Compound, Symmetry, Case, Theory, Remark, Calculated width of the largest electronic gap close to E_F [eV], Calculated energy gap between occupied and unoccupied states [eV], observed
rhombohedral ordered GaTe0.25Se0.25S0.5, "R3m, no. 160", -, PBE+D3(BJ), -, 0.362, 0.362, -
WSeS, -, "As substituting for Se in a sheet, 25% As", PBEsol, -, 1.475, 0.000, -
ZrSSe, C2/m, "N substituting for S, 8.33% N", rev-vdW-DF2, -, 0.504, 0.000, "ZrSSe (P-3m1): band gap 1.46 eV (single crystal, n-type, approximate)"
β-gallium monosulfide, -, "As(S), 1-in-16 replacement", PBE+D3(BJ), "doubtful: the moment doesn't fit the electron count, so bands are partly filled on this k-mesh", 1.047, 0.000, "undoped GaS (hexagonal, P63/mmc): band gap 2.59 eV (indirect)"
cubic ordered ZnTe0.25Se0.75, "P-43m, no. 215", "Li(Zn), 1-in-16 replacement", PW91, -, 1.044, 0.000, -
orthorhombic Al3As2Sb, "Imm2, no. 44", "neutral V(Sb), periodic cell with 30 atoms", PBEsol, "doubtful: the moment doesn't fit the electron count, so bands are partly filled on this k-mesh", 0.446, 0.000, -
monoclinic ordered FeGa1.5Al1.5, "P2/m, no. 10", "In(Ga) (site 2 of 3), 1-in-12 replacement", AM05, -, 0.209, 0.209, -
ordered AlSe0.5S0.5, -, two-dimensional structure, HSE03, -, 2.630, 2.630, -
W2SSe3, P3m1, "neutral Se vacancy (site 1 of 3), 24-atom cell", HSE06@PBE, -, 1.041, 1.041, -
monoclinic Ga3PAs2, "Cm, no. 8", "N(P), 1-in-6 replacement", HSE06, -, 1.022, 1.022, -
monoclinic ordered Cd0.2Zn0.8S0.2Se0.8, "Cm, no. 8", -, r²SCAN, -, 1.386, 1.386, -
rhombohedral Cs2CdSe2O6, "R-3m, no. 166", -, PBE0@PBE, -, 6.127, 6.127, -
Mg2CdZn2O5, R3m, "neutral O vacancy (site 2 of 5), 30-atom cell", HSE06@PBE, -, 0.920, 0.920, -
Hf2GeSiO8, I-4, "neutral Si-on-Hf antisite (site 2 of 2), 24-atom cell", PBE, -, 2.739, 2.739, -
rhombohedral Li6SbBi, "R-3m, no. 166", "neutral Bi(Sb), biaxial ε_∥ = -0.5% in (0001) ({111} in cubic indices), 32 atoms/cell", PBE+D3, -, 0.278, 0.278, -
InAlAsSb, R3m, "neutral As-on-Sb antisite, 28-atom cell", mBJ, -, 0.649, 0.649, -
Ga2Al2P3As, Pm, -, PBE+D3, -, 1.352, 1.352, -
monoclinic rubidium trifluoromethanolate, "P21/c, no. 14", -, r2SCAN+D4, -, 7.237, 7.237, -
trigonal YScAlN3, "P3m1, no. 156", "Zn(Al), 1-in-4 replacement", mBJ, -, 1.292, 0.000, -
bütschliite K2CaC2O6, -, -, HSE06, -, 6.162, 6.162, -
cubic germanium(IV) nitride, "I-43d, no. 220", -, rSCAN, -, 2.412, 2.412, -
rhombohedral ScInO3, "R3c, no. 161", -, PBE, -, 2.914, 2.914, -
orthorhombic SiCO4, "C2221, no. 20", "neutral O(i), periodic cell with 24 atoms", HSE06@PBE, -, 7.569, 7.569, -
monoclinic ordered Sn0.25Ge0.5Si0.25O2, "C2, no. 5", -, PBE, -, 2.993, 2.993, -